r2SCAN+rVV10 run on CaPb2F6 (space group Immm), on the lattice of SrPb2F6 finished: calculated energy gap = 4.80 eV